First-principles data

| crystal | space group | case | method | oxygen-17 quadrupole coupling constant (QCC) [MHz] | N↑ − N↓ in the atom's Voronoi cell [electrons] |
|---|---|---|---|---|---|
| alpha-quartz SiO₂ | P3₂21, #154 | pair made of carbon replacing silicon and magnesium replacing silicon, charge -1, spin 1/2, about C1 symmetry, nucleus: O with 2 Si at 1.61 to 1.62 Å, 2.52 Å from the atom with the most spin | r2SCAN on HSE06 geometries | -4.88 | 0.056 |
| monoclinic HfO2 | P21/c | interstitial Fe, charge +1, spin 3/2, about Ci symmetry, nucleus: O with 4 Hf at 2.17 to 2.27 Å, 2.61 Å from the atom with the most spin, mean of 2 alike | r2SCAN on HSE06 geometries | 1.11 | 0.021 |